* La4S5O in Cm, -3.6% biaxial strain in the (001) plane: GGA-PBE computed minimum vertical band gap 2.236 eV